compound; symmetry; case; method; remark; result
B2 CuZn; -; averaged over orientations, single crystal with fully diffuse surfaces; PBEsol + a Boltzmann size-effect model; "not checked against measurements; its bulk resistivity comes from a calculation that missed its lab check"; "thin-film resistivity at 295 K and 5 nm thickness 10.6 uOhm cm; thin-film resistivity at 295 K and 10 nm thickness 7.54 uOhm cm; thin-film resistivity at 295 K and 20 nm thickness 5.84 uOhm cm; thin-film resistivity at 295 K and 50 nm thickness 4.79 uOhm cm"
freestanding (101)-oriented tetragonal HfO2 (P42/nmc) thin film with a thickness of 3 cation layers; -; indexed on a 3.6 × 3.6 × 5.2 Å cell, with 4 H2O taken up on each face per 45 Å² cell; r2SCAN+rVV10; "not checked against measurements; it may have no barrier to the lower form; only metastable"; "avg. cation Bader charge, cation layer no. 1 from surface, avg. of both faces 2.67 e; avg. cation Bader charge, cation layer no. 2 from surface, avg. of both faces 2.68 e"
MoOCl4* → MoCl4* + O* on Mo(321) precovered with 10.8 H/nm²; -; 1.11 nm² cell; harmonic transition-state theory on optB88-vdW//rev-vdW-DF2; "the same calculation in rev-vdW-DF2 missed its lab check on clean surfaces' barriers; it may split as it lands; the barrier may be too high, as the path starts above the reactants' lowest state; the layer rearranges into a higher form than its reference, and a lower one may exist; may be too fast, as any rise to the separated fragments isn't counted; further bonds break past the saddle"; "log10 of the rate constant of the forward reaction in s⁻¹ at 200 °C 9.0; log10 of the rate constant of the forward reaction in s⁻¹ at 300 °C 9.6; log10 of the rate constant of the forward reaction in s⁻¹ at 400 °C 10.1"
otherwise hydrogen-covered 4H-SiC(0001); -; reaction NH3(g) → NH2* + H* (dissociative adsorption) at two neighbouring top atoms (bare Si and bare Si), 0.98 nm² cell; r2SCAN+rVV10; "this method missed its lab check on barriers; a spin crossing wasn't calculated"; "surface reaction barrier from the adsorbed reactant, E_act 0.08 eV; reverse barrier 2.01 eV"
Ti(OMe)4 adsorbed on Si(100)-(2×1), with one OH and one H on each dimer, and every OH on the same side of the row; -; coverage 0.85 per nm², reacted: TiC4H13O5 (with OH from the surface, on Si); r2SCAN+rVV10; "not checked against measurements; counts from the monomer, though the vapour can be largely dimers; other products may be lower"; energy of reactive adsorption from the gas phase, negative for exothermic adsorption -1.12 eV
reaction Rh(CH2CHCH2)3(g) + 1/2 [Al(N(CH3)2)3]2(g) → RhAl(s) + 3 CH3CHCH2(g) + 3 HCN(g) + 3 CH4(g); -; -; optB88-vdW//rev-vdW-DF2; this method missed its lab check, putting depositions too far uphill; "reaction energy (electronic) 1.57 eV; thermodynamic driving force as ΔG of reaction at 200 °C, each gas at 1 bar -4.83 eV; thermodynamic driving force as ΔG of reaction at 300 °C, each gas at 1 bar -6.03 eV; thermodynamic driving force as ΔG of reaction at 400 °C, each gas at 1 bar -7.22 eV"
parallel-plate capacitor of wurtzite-type AlN(0001) with both Ag(110) plates grounded; -; 8 cation planes thick, fcc Ag strained to fit the film, abrupt single-domain model; TASK on r2SCAN+rVV10 geometries; "not checked against measurements; the electrode is strained by up to 7.0%; an electrode reconstructed"; internal electric field along the film normal (positive along the polarization) -9.2 MV/cm
vacant O site in low-density amorphous InGaZnO4 (mass density 5.53 g/cm³); -; 168-atom sample no. 8; r2SCAN + transition-state theory; "a learned potential made the glass; not checked against measurements"; "common logarithm of the defect's diffusion coefficient in cm² s⁻¹, charge state +2, 100 °C -18.6; common logarithm of the defect's diffusion coefficient in cm² s⁻¹, charge state +2, 200 °C -15.1; common logarithm of the defect's diffusion coefficient in cm² s⁻¹, charge state +2, 300 °C -12.8; common logarithm of the defect's diffusion coefficient in cm² s⁻¹, charge state +2, 400 °C -11.2"
gas-phase dissociative electron attachment e⁻ + GeCl3(NHtBu) → GeCl2(NHtBu) + Cl⁻; -; -; r2SCAN-D4//ωB97X-D3(BJ); not checked against measurements; thermodynamic threshold (T = 0 K) 0.14 eV
gas-phase reaction TiF4(AsH3) → TiF4 + AsH3; -; -; ωB97M-V//PBE0-D3(BJ); not checked against measurements; "bond dissociation enthalpy, ΔH_298 10.9 kJ/mol; G(products) − G(reactants) at 298 K and 1 bar -24 kJ/mol; G(products) − G(reactants) at 500 K and 1 bar -50 kJ/mol; G(products) − G(reactants) at 700 K and 1 bar -77 kJ/mol"
amorphous InZnO_x (In/Zn = 5/1); -; "Zn atom (bonded to 4 O; 2.37 Å from the defect) at interstitial H (charge -1; as a hydroxyl; nearest metals Zn at 2.4 Å, Zn at 2.5 Å, In at 2.7 Å, In at 2.7 Å and In at 3.5 Å)"; HSE06 on r2SCAN geometries; "such values missed their lab check; a learned potential made the glass; it may ionize in a larger cell; metals trap two of the electrons, and in HSE06 such forms are almost never as stable as charge +1; includes a lasting rearrangement of the glass"; ⁶⁷Zn quadrupole coupling C_Q (eQV_zz/h) -15.6 MHz
(101)-oriented alpha-cristobalite SiO2 with 4.9 Q3 Si-OH surface sites per nm²; -; band of the umbrella of CH3 bonded to O (2 modes per cell) at the reacting site after the step O-H* + SiPh(OMe)3 → O-SiPh(OMe)2* + MeOH, 1.6 nm² cell; DFT-PBEsol; "not checked against measurements; the product may have lower forms"; infrared intensity I⊥ (per cell, field perpendicular to the surface plane) 4.4 km/mol
solid Zr(C5H4tBu)2Cl2; -; molecular crystal, space group P21, 2 formula units per primitive cell, hypothetical packing copied from the Ti analogue; r2SCAN+rVV10//rev-vdW-DF2; the same calculation in rev-vdW-DF2 missed its lab check on differences between like compounds; "static energy of sublimation ΔE_sub, phonons and molecular vibrations excluded 144.0 kJ/mol; enthalpy of sublimation at 298 K, estimated as the static sublimation energy minus 2RT 139.0 kJ/mol"
BHOC(CF3)(CHC(CF3)(O)) on Ir(211); -; -; RPBE//rev-vdW-DF2; the same calculation in rev-vdW-DF2 missed its lab check; E_f vs. BH3(g), H2O(g), CH4(g), HF(g) and H2(g) 9.09 eV
amorphous InGaO_x (In/Ga = 3/1); -; "O atom (bonded to 4 In; 2.81 Å from the defect) at interstitial H (charge +1; as a hydroxyl; nearest metals In at 2.5 Å, In at 2.7 Å, In at 2.7 Å, In at 2.9 Å and In at 3.2 Å)"; LAK on r2SCAN geometries; "such values missed their lab check; a learned potential made the glass"; ¹⁷O quadrupolar coupling constant C_Q 3.70 MHz
an extra Al atom in amorphous Ti35Al15N50; -; relaxed from the largest voids, mean over sites; DFT-r2SCAN; a learned potential made the glass; "electrons lost by Al at its resting site (Bader analysis) 2.38 e; Bader atomic volume of Al in the relaxed resting position 4.3 Å3; local magnetic moment of Al in the relaxed position 0.0 μB; nearest-neighbour distance from Al at its equilibrium position 1.86 angstrom"
the product complex of the gas-phase ligand exchange ScCp3 + Al(CH3)3 → Sc(CH3)Cp2 + Al(CH3)2Cp; -; singlet; PW6B95-D3(BJ)//ωB97X-D3(BJ); not checked against measurements; 298 K enthalpy referenced to the isolated reactants -65.7 kJ/mol
bare (0001) face of cobalt; -; Hf(NO3)4 adsorbed, 0.84 nm² cell; transition-state theory on rev-vdW-DF2//r2SCAN+rVV10; "this method missed its lab check on desorption; a lower, reacted state exists"; "molecular desorption activation energy from the local Arrhenius slope at 250 °C 2.05 eV; lg(k_des/s⁻¹), molecular desorption, T = 150 °C -4.9; lg(k_des/s⁻¹), molecular desorption, T = 250 °C -0.2; lg(k_des/s⁻¹), molecular desorption, T = 350 °C 3.0; lg(k_des/s⁻¹), molecular desorption, T = 450 °C 5.2"
CdS; P63mc, No. 186; slip by 1/3[-1-123] on the (11-22) plane, between atomic planes 1.34 Å apart; PBEsol on r2SCAN geometries; not checked against measurements; unstable stacking fault energy γ_usf with relaxation only normal to the slip plane 959 mJ/m²
amorphous TiO2 with 4.1 OH per nm²; -; "reaction O-H* + Hf(NMe2)4 → O-Hf(NMe2)3* + HNMe2 (Hf(NMe2)4 = tetrakis(dimethylamido)hafnium) at a full inhibitor layer of (dimethylamino)trimethylsilane (bound by SiMe3(NMe2) + H* → SiC3H9* + C2H7N; 3.4 per nm²), less one molecule per cell,, 1.46 nm² cell"; r2SCAN+rVV10; one patch of a glass that a learned potential made; "reacting H-N distance at the transition state 1.47 angstrom; reacting Hf-O distance at the transition state 3.07 angstrom; reacting O-H distance at the transition state 1.08 angstrom; reacting Hf-N distance at the transition state 2.14 angstrom"
gas-phase reaction TiCl(OMe)3 → Ti(OMe)3 + Cl; -; -; a collision-limit estimate on PBE0-D3(BJ); not checked against measurements; "log10 of an upper bound on the high-pressure rate constant in s⁻¹ at 200 °C -26.9; log10 of an upper bound on the high-pressure rate constant in s⁻¹ at 300 °C -18.9; log10 of an upper bound on the high-pressure rate constant in s⁻¹ at 400 °C -13.3"
amorphous 1:3:2 indium-gallium-zinc oxide; -; "O atom (bonded to 1 In and 2 Ga; 3.38 Å from the defect) at an O vacancy (charge +2; the missing O was bonded to 2 In, 1 Ga and 1 Zn; nearest metals Ga at 2.1 Å, In at 2.3 Å, Zn at 2.5 Å, In at 2.7 Å and Ga at 3.6 Å)"; HSE06 on r2SCAN geometries; "such values missed their lab check; a learned potential made the glass; includes a lasting rearrangement of the glass"; ¹⁷O quadrupolar coupling constant C_Q 4.42 MHz
hexagonal La2O3; -; nitrogen–hydrogen complex (N(O)–H(i)), charge 0, at a 6-fold site of O, C3v symmetry, local vibrational mode: the highest of 2, mainly a stretch of N-H; DFT-r2SCAN; -; "v = 0 → 1 transition wavenumber in this mode's one-dimensional anharmonic potential 3237 cm-1; anharmonic wavenumber of the first overtone 6315 cm-1; anharmonic fundamental frequency with H replaced by D 2396 cm-1; anharmonic isotopic frequency ratio ν_H/νD 1.351; relative frequency shift due to anharmonicity Δν_anh/ν_harm -4.6 %"
the gas-phase reaction Sn(CF3)Cl3 → SnCl3 + CF3; -; -; r2SCAN-D4//PBE0-D3(BJ); -; bond dissociation enthalpy, ΔH_298 210.6 kJ/mol